Computed values

crystal; symmetry; method; holes' deformation potential [eV]
Bi2SeS2; No. 166; strained cells' levels (r2SCAN, without spin-orbit coupling); 3.2
YCu2ScTe4; No. 10; strained cells' levels (r2SCAN, without spin-orbit coupling); 2.0